Calculated properties

Calculations on aluminum substituted on a Si site at the CSL interface between C54-type TiSi2(001) and bilayer graphene (one solute atom per 0.59 nm², matched at 1:4 surface cells, rotated by 0.1°, graphene strained by -2.8% and -3.4%, with a the shortest axis and c the longest) with rev-vdW-DF2 (remark: not checked against measurements; an idealized interface, with no sites tried inside the graphene) yield an E_seg,min (from a substitutional site in bulk TiSi2, negative if bound) of -0.57 eV.
With HSE, we obtain for H interstitial in an amorphous In-Sn mixed oxide (In:Sn = 5:1 by moles of metal) (155-atom sample no. 2) (remark: a learned potential made the glass; the activation energy is too high, to judge by measurements on In-Ga-Zn oxides) a long-range diffusion barrier relative to the most stable site, q = +1 of 1.44 eV.
With HSE, we obtain for a single Ge vacancy in the near-interface region of HfO2 on (001)-oriented Ge (0.5 Å into the Ge from interface 1, the upper (001) face of Ge against HfO2, at a site bonded to 2 Ge + 2 O) (remark: one site in one model; includes a wider rearrangement of the stack; this method missed its lab check) an energy of the 0/-1 charge transition level above the valence-band maximum of germanium of 0.50 eV, an EC − Et (0/-1, Ge) of 0.17 eV, a (0/-1) charge transition level above the VBM of amorphous HfO2 of 2.38 eV and a depth of the (0/-1) defect level below the conduction band edge of amorphous HfO2 of 3.18 eV.
Calculations on a shorted thin-film capacitor of wurtzite-structured Zn0.67Mg0.33O(0001) with Ta-terminated TaC(111) as top and bottom electrodes (8 cation planes thick, ordered alloy with zigzag chains of the rarer cation, rock-salt TaC strained to fit the film, single domain) with PBEsol on r²SCAN+rVV10 geometries (remark: not checked against measurements; an interface reacted; a band edge is near the Fermi level in r2SCAN+rVV10, so carriers may spill into the film) yield an internal electric field along the film normal (positive along the polarization) of -1.2 MV/cm.
Calculations on the band of the Si-O stretch of O bonded to Hf and Si (mixed with the Hf-O stretch of O bonded to Hf and Si; one mode per cell) at the reacting site after the step O-SiMe3* + HfCl4 → O-HfCl3* + SiMe3Cl (earlier: SiMe3(NMe2) binds at O-H and loses NMe2 as HNMe2) on low-cristobalite SiO2(101) (single-silanol coverage: 4.9 nm⁻²) (1.6 nm² cell) with GGA-PBEsol (remark: not checked against measurements; the product may have lower forms) yield an out-of-plane IR intensity per cell of 370 km/mol.
With LAK on r²SCAN geometries, we obtain for a Ga atom (with a share of the trapped electrons; neighbours O at 1.87, 1.87 and 1.92 Å; nearest metal Ga at 2.33 Å; 2.49 Å from the defect) at interstitial H (charge -1; as a hydroxyl; nearest metals Ga at 2.5 Å, Ga at 2.5 Å, Ga at 2.8 Å, Ga at 2.9 Å and Ga at 3.1 Å) in Ga2O3 in the amorphous phase (remark: such values missed their lab check; a learned potential made the glass; metals trap two of the electrons) a ⁷¹Ga NMR quadrupolar coupling parameter C_Q of -25.1 MHz and an asymmetry ηQ of the quadrupole coupling tensor of 0.36.
Calculations on a Cl atom (bonded to 3 Mo of the surface) of the adsorbed product of the step MoO2Cl2 → MoO2Cl* + Cl* on O-covered Mo(110) (0.50 ML, threefold sites, 2×1) (coverage 0.89 per nm²) with r²SCAN+rVV10 (remark: the product may have lower forms) yield a d_min(Cl_ads–Mo_surf) of 2.46 Å, a longest Cl–Mo(surf) bond length of 2.64 Å and a height relative to the topmost heavy atom of the surface before adsorption of 0.8 Å.
Calculations on the decomposition of SiCl3F* into SiCl2F* and Cl* over Ni/Si-terminated NiSi(010) (lattice constants ordered b < a < c) with RPBE//rev-vdW-DF2 (remark: not checked against measurements) yield a ΔE_rxn (species adsorbed separately) of -0.73 eV.
Calculations on wurtzite GaN with In on 16.7% of the cation sites ((0001) film at 0% biaxial strain, one quasi-random Ga40In8N48 cell, uniform polarization reversal through the layered hexagonal structure) with r²SCAN+rVV10 (remark: not checked against measurements) yield a polarization reversal barrier of 552.3 meV per formula unit, an end-point energy difference of the switching path (final minus initial) at fixed dopant arrangement of 0.2 meV per formula unit and a half of the polarisation reversal 2P_s along the c-axis of 128.8 μC/cm2.
With r²SCAN on HSE06 geometries, we obtain for a nickel-on-titanium substitution in anatase (titanium dioxide) (charge +1, spin 1/2, about Cs symmetry, nucleus: Ti with 6 O at 1.93 to 1.98 Å, 5.55 Å from the atom with the most spin) (remark: a lower, rearranged state exists) a spin-up minus spin-down electron count in the atom's Voronoi cell of -0.002 electrons.
With r²SCAN+rVV10, we obtain for an MFM capacitor at 0 V (ferroelectric: Pca21 Hf0.5Zr0.5O2 (001), both electrodes: Si-terminated CoSi2 (001)) (8 cation planes thick, ordered alloy, fluorite-type CoSi2 strained to fit the film, abrupt single-domain model, polarization counted from cubic fluorite, with 1/2 N added for each outermost cation at its top interface) (remark: not checked against measurements; the electrode is strained by up to 5.1%; such voltages were far off in lab checks, mostly with the wrong sign) a built-in bias from the top-minus-bottom electron barrier difference at zero electric displacement of -0.41 V.
With HSE06+D3(BJ)//r²SCAN+rVV10, we obtain for an isolated S adatom on the bare GaN(10-10) surface (remark: not checked against measurements) an atomic adsorption energy with respect to the isolated atom (negative means binding) of -3.399 eV.
With rev-vdW-DF2, we obtain for an ordered monolayer of the phosphonic acid C4H11O3P (R-PO(OH)2 → RPO3* + H2, R = butyl) on unmodified tantalum (110) (remark: not checked against measurements; a small difference, which magnifies errors) a ΔE_rxn per additional molecule for a coverage change from 3.72 to 4.35 nm⁻² (exothermic if negative) of -2.6 eV and a ΔE_rxn per additional molecule for a coverage change from 4.35 to 5.21 nm⁻² (exothermic if negative) of -2.2 eV.
With transition-state theory on r²SCAN+rVV10, we obtain for the reaction Si-N + HBr → Si-Br + H-N of one molecule with one Si-N bond in silicon-rich hydrogenated amorphous silicon nitride (SiN:H) with 13% H (modelled as Si52N56H16) (at one 1.74 Å bond picked for a low transition state and for a low product, with the attacked Si bonded to 2 N and 2 Si, and the leaving N to 1 H and 2 Si at angles of 113° and 138° to the bond) (remark: not checked against measurements; the glass is a bond-switching model; the attacked bond doesn't fully break; no tunnelling or back reaction) a base-10 logarithm of the ZPE-inclusive rate prefactor in s⁻¹ at 25 °C of 12.7, a log₁₀ k (k in s⁻¹, from the reactant complex, 400 °C) of 10.7, a log10 of the number of reactions per bond per second at 400 °C when equilibrated with the gas at 1 bar of 5.6, a base-10 logarithm of the ZPE-inclusive rate prefactor in s⁻¹ at 400 °C of 12.5, a log₁₀ k (k in s⁻¹, from the reactant complex, 900 °C) of 11.4 and a log10 of the number of reactions per bond per second at 900 °C when equilibrated with the gas at 1 bar of 5.5.
Calculations on the gas-phase insertion TiI4 + SiHCl → Ti(SiHClI)I3 with ωB97M-V//ωB97X-D3(BJ) (remark: this method missed its lab check on transition metals' reaction enthalpies) yield a 298 K reaction enthalpy of -127.8 kJ/mol, a Gibbs free energy of reaction at 100 °C and 1 bar of -70.6 kJ/mol, a Gibbs free energy of reaction at 200 °C and 1 bar of -54.4 kJ/mol, a Gibbs free energy of reaction at 300 °C and 1 bar of -38.1 kJ/mol and a Gibbs free energy of reaction at 400 °C and 1 bar of -21.9 kJ/mol.
Calculations on one Ir atom filling a monovacancy 0.7 Å beneath the Ru(10-10) surface with r²SCAN+rVV10 on rescaled rev-vdW-DF2 geometries (remark: the same calculation in rev-vdW-DF2 missed its lab check on pure metals) yield a substitution energy of Ir for Ru relative to bulk Ir and bulk Ru of -0.32 eV and an E_segr from a like site at 4.6 Å depth to this site (negative if exothermic) of -0.07 eV.